polar orthorhombic (Pca21) ZrO2 with Ge on 12.5% of the cation sites, with the dopants clustered on neighbouring sites, stress-free, Zr28Ge4O64 cell, single domain, axis 1 the long one and 3 along the polarization as counted from fluorite | hybrid DFT (HSE06) (remark: not checked against measurements) | elastic constant C44 83 GPa | elastic constant C55 34 GPa | elastic constant C66 93 GPa
the reaction MoO2Br2(g) + 3 SiH4(g) → MoSi2(s) + SiBr2(g) + 4 H2(g) + 2 H2O(g) | CCSD(T) with measured sublimation enthalpies and rev-vdW-DF2's formation energy of the solid | reaction enthalpy at 298 K -2.52 eV
Ga₂O₃ (amorphous), O atom (bonded to 3 Ga at 1.85 to 1.96 Å) (the higher in coupling of 2 such), quenched structure 2, no defects | HSE06 on r2SCAN geometries (remark: such values missed their lab check; a learned potential made the glass) | quadrupole coupling C_Q of ¹⁷O 5.39 MHz
Si-doped polar orthorhombic HfO₂ (Pca2₁) with Si on 6.25% of cation sites, (111) layer biaxially strained by +1%, one Hf₃₀Si₂O₆₄ quasirandom cell, no configurational averaging | r2SCAN+rVV10 (remark: not checked against measurements) | lattice constant a 5.304 Å | lattice constant b 5.000 Å | lattice constant c 5.022 Å
reaction Mo(PhEt)* + O* → Mo(cyclo[C(CHCH3)CHCHCHCHCH])* + OH* on Mo(321), PhEt: ethylbenzene | rev-vdW-DF2 (remark: this method puts whole depositions too far uphill) | reaction energy (each species adsorbed separately) 0.20 eV
the gas-phase dissociative ionization e⁻ + Al(nPr)Cl → Al(nPr) + Cl⁺ + 2 e⁻ | r2SCAN-D4//ωB97X-D3(BJ) (remark: not checked against measurements) | thermochemical threshold energy at 0 K 17.06 eV
an adlayer of atomic I on Al/Ir-terminated IrAl(110), 1.02 nm² cell | r2SCAN+rVV10//rev-vdW-DF2 (remark: not checked against measurements) | mean formation energy per adsorbate (1.0 per nm², against I2(g)) -2.04 eV | mean formation energy per adsorbate (2.0 per nm², against I2(g)) -2.11 eV | mean formation energy per adsorbate (2.9 per nm², against I2(g)) -2.12 eV | mean formation energy per adsorbate (3.9 per nm², against I2(g)) -2.16 eV | mean formation energy per adsorbate (4.9 per nm², against I2(g)) -1.97 eV | mean formation energy per adsorbate (5.9 per nm², against I2(g)) -1.86 eV
amorphous InGaZnO4 (cooled at 3 K/ps), Zn atom (bonded to 3 O and 1 H; to 4 O without the defect; 1.76 Å from the defect) at an O vacancy holding one H (charge +1; as H on metal; the missing O was bonded to 2 In, 1 Ga and 1 Zn; nearest metals Ga at 1.6 Å, Zn at 2.0 Å, In at 2.2 Å, In at 2.6 Å and Zn at 3.3 Å) | LAK on r2SCAN geometries (remark: such values missed their lab check; a learned potential made the glass) | quadrupole coupling C_Q of ⁶⁷Zn -29.9 MHz
F occupying the oxygen site in amorphous 1:1:4 In-Ga-Zn oxide, O site, host d(O–Zn) = 1.91, 1.95, 1.96 Å and d(O–In) = 2.18 Å, EF = E_CBM, μ = ½E(F₂) and ½E(O₂) | HISS (remark: a learned potential made the glass; not checked against measurements; one site in one model; includes a lasting rearrangement of the glass) | formation energy (charge -1) 0.86 eV
aluminum nitride, Hg_Al center, N↑ − N↓ equivalent to 2 μB at q = +1 and 1 μB at q = 0 | DFT (r2SCAN) (remark: such barriers missed their lab check, and real ones can be far lower) | classical capture barrier from the configuration-coordinate curves (hole capture at charge 0) 0.03 eV | Marcus capture barrier (hole capture at charge 0) 0.03 eV
otherwise H-covered Si(110), gain peak (mostly the Ge-H stretch of GeH bonded to Ge and two Si) in the infrared difference spectrum (after less before, reacting groups only, field normal to the surface, 20 cm-1 line width) of the step Si2H6(g) → Si2H5* + H* (at two bonded surface atoms (bare Ge and bare Ge)), 1.3 nm² cell | r2SCAN+rVV10 (remark: not checked against measurements; this method's intensities are noisy on Si and Ge, and weak ones by twofold or more; the product may have lower forms) | infrared intensity gained (per cell, as that of one line of the same height) 11 km/mol
AlMe2Cl adsorbed on bare β-Mo2N(001), associative (non-dissociative) adsorption at 0.69 nm⁻² | r2SCAN+rVV10 (remark: the surface is metastable, as it has a lower form) | deformation energy of the surface 0.35 eV | deformation energy of the adsorbate 1.17 eV | interaction energy of the deformed adsorbate and surface -4.29 eV | nonlocal dispersion term of the adsorption energy -0.58 eV
trigonal yttrium oxyfluoride, Cᵢ center, chemical potentials referenced to the elemental phases | hybrid DFT (HSE06) (remark: a lower state may be missing; not checked against measurements) | formation energy with Fermi level in mid gap 5.66 eV | most stable charge with Fermi level in mid gap 2 e | formation energy with Fermi level at valence band top (charge +4) -6.71 eV | formation energy with Fermi level at valence band top (charge +2) -0.97 eV | formation energy with Fermi level at valence band top (charge +1) 2.36 eV | formation energy with Fermi level at valence band top (charge 0) 6.41 eV
fcc Al bicrystal boundary of Σ3 asymmetric tilt type, (445̄)∥(2̄2̄7), tilt axis [11̄0] | DFT (r2SCAN) (remark: this method missed its lab check) | grain boundary energy 0.516 J/m² | excess volume per area 0.31 Å
the reaction CH2* → CH* + H* on Ir(111) precovered with 7.8 CH per nm², 1.03 nm² cell | optB88-vdW//rev-vdW-DF2 (remark: the same calculation in rev-vdW-DF2 missed its lab check on clean surfaces' barriers) | activation barrier from the adsorbed reactant 0.40 eV | reverse activation barrier from the separately adsorbed products 0.54 eV
gaseous AlH(SiMe3), name: hydrido(trimethylsilyl)aluminium | ωB97M-V without VV10//ωB97X-D3(BJ) | dipole moment 1.06 D
defect complex of an oxygen vacancy and an added sulfur atom near the a-SiO₂/a-InGaZnO₄ heterointerface (model 2), distance from interface 1 into the amorphous SiO₂: 5.7 Å | HISS (remark: one site in one model; not checked against measurements) | binding energy (positive if bound) relative to a free S atom (charge +1 before and after) 3.74 eV | binding energy (positive if bound) relative to a free S atom (charge 0 before and after) 3.48 eV | binding energy (positive if bound) relative to a free S atom (Fermi level at the VBM of amorphous InGaZnO4) 0.38 eV | binding energy (positive if bound) relative to a free S atom (Fermi level at mid-gap of amorphous InGaZnO4) 2.82 eV | binding energy (positive if bound) relative to a free S atom (Fermi level at the CBM of amorphous InGaZnO4) 3.48 eV
uncharged aqueous species [FeF(OH)(H₂O)₄], octahedral environment, total spin 2 | ωB97M-V/SMD//B3LYP-D4 with no outer waters | HOMO energy -7.903 eV | LUMO energy (may be a diffuse state) 0.556 eV | continuum solvation energy -182.9 kJ/mol | dipole moment 5.26 D
Cl⁺ fragment ion production via e⁻ + ZnClI → ZnI + Cl⁺ + 2e⁻ in the gas phase | B2GP-PLYP-D3(BJ)//ωB97X-D3(BJ) (remark: not checked against measurements) | thermochemical threshold energy at 0 K 17.13 eV
hydroxylated monoclinic HfO2(-111), with 2.3 terminal OH and 2.3 bridging OH per nm², band of the bend of OH bonded to two Hf (the 4th highest in wavenumber of 4 such; one mode per cell) at the reacting site after the step O-H* + WF6 → O-WF5* + HF, 1.3 nm² cell | rev-vdW-DF2 (remark: such values missed their lab check in r2SCAN+rVV10; the product may have lower forms) | harmonic wavenumber 612 cm-1
amorphous multicomponent oxide with In, Ga and Zn cations in a mole ratio of 2:1:3, O atom (bonded to 1 In and 3 Zn; 3.70 Å from the defect) at interstitial H (charge -1; as a hydroxyl; nearest metals Zn at 2.4 Å, Ga at 2.5 Å, In at 2.7 Å, In at 2.7 Å and In at 2.7 Å) | DFT (r2SCAN) (remark: such values missed their lab check; a learned potential made the glass; metals trap two of the electrons, and in HSE06 such forms are almost never as stable as charge +1; includes a lasting rearrangement of the glass) | quadrupole coupling C_Q of ¹⁷O -2.97 MHz | field-gradient asymmetry η 0.73
adsorbed H atom on the mixed Al–Ni termination of NiAl(110) in the presence of preadsorbed Cl (7.5 atoms nm⁻²), surface cell area 0.94 nm² | rev-vdW-DF2 | shortest bond from adsorbate H to surface Ni 1.56 Å
N-site In substitutional in a freestanding hexagonal BN sheet | rev-vdW-DF2 (remark: such values missed their lab check) | transition level above valence band (+1/0) 0.94 eV | transition level relative to the vacuum level (+1/0) -5.03 eV | transition level above valence band (0/-1) 4.01 eV | transition level relative to the vacuum level (0/-1) -1.96 eV
alpha-quartz silica in No. 154, Cuᵢ-B_Si complex, charge +1, spin 1/2, about C1 symmetry, nucleus: Si with 4 O at 1.60 to 1.66 Å, 3.4 Å from the atom with the most spin | hybrid DFT (HSE06) (remark: the isotropic part lacks core polarization) | isotropic ²⁹Si hyperfine coupling a -5.54 MHz | axial ²⁹Si hyperfine coupling b (A∥ = a + 2b) -0.94 MHz
the reaction CuI* → Cu* + I* on Al-terminated θ-CuAl2(001) precovered with 10.9 Al per nm², 1.46 nm² cell | RPBE//rev-vdW-DF2 (remark: an adsorbed state may be short-lived; it may split as it lands; the saddle has no imaginary mode on a rigid slab) | activation barrier from the adsorbed reactant 0.29 eV
tetragonal P42/nmc Hf₀.₅Zr₀.₅O₂ with Be substituting 3.12% of the cation sites and charge-compensating vacancies on 1.56% of the O sites, epitaxially strained to the (111) plane of the polar phase at 0% biaxial strain, in its own lowest-energy orientation, single Zr₁₆Hf₁₅BeO₆₃ SQS | DFT (PBEsol) (remark: not checked against measurements; the tetragonal cell is distorted, and is tetragonal only on average) | mean optical permittivity 5.26
ruthenium aluminide in No. 221, ledge along [11̄1] on the (110)-oriented surface, unreconstructed monatomic step, vicinal (5 4 1̄) surface, terrace width 10.9 Å, averaged over Ru atoms with coordination number 10 (cutoff 3.09 Å) | DFT (PBEsol) | outward displacement from the bulk site (normal to the vicinal surface) -0.03 Å | mean change in its bond lengths from the bulk -0.5 % | centre of its occupied d states (relative to the Fermi level) -1.86 eV
an extra Co atom in amorphous Si3N4, Fermi level at mid-gap | DFT (r2SCAN) (remark: not checked against measurements; a learned potential made the glass; the guest binds to a flaw of the glass in some cells) | most stable charge state 0.00 e
CH₃NCH₂* -> CH₃NCH* + H* on IrSi(011) with Si termination, in the b < a < c setting | rev-vdW-DF2 (remark: not checked against measurements) | reaction energy (each species adsorbed separately) -0.29 eV
amorphous multicomponent oxide with In, Ga and Zn cations in a mole ratio of 1:3:6, Ga atom (bonded to 4 O; 3.89 Å from the defect) at interstitial H (charge -1; as a hydroxyl; nearest metals Zn at 2.3 Å, Zn at 2.4 Å, Ga at 2.4 Å, Zn at 2.7 Å and Zn at 2.9 Å) | HSE06 on r2SCAN geometries (remark: such values missed their lab check; a learned potential made the glass; metals trap two of the electrons, and in HSE06 such forms are almost never as stable as charge +1) | quadrupole coupling C_Q of ⁷¹Ga 24.5 MHz
fragmentation of an isolated Fe(CO)₂(NO)₂ molecule into Fe(CO)₂(NO)⁻ and NO upon electron attachment | B2GP-PLYP-D3(BJ)//ωB97X-D3(BJ) (remark: not checked against measurements; a ground state's spin is unsure) | thermochemical threshold energy at 0 K -0.49 eV
Sc- and Nb-codoped o-Hf₀.₅Zr₀.₅O₂ (Pca2₁), Sc at 12.5% and Nb at 12.5% of the cation sublattice, unstressed, a single quasi-random Hf₁₂Zr₁₂Sc₄Nb₄O₆₄ supercell, uniform P reversal in which polar and spacer layers trade places | DFT (r2SCAN) (remark: not checked against measurements) | energy of the reversed state relative to the start, with the dopants left in place 2.2 meV per formula unit | spontaneous polarization (half the charge switched along c) 52.2 μC/cm²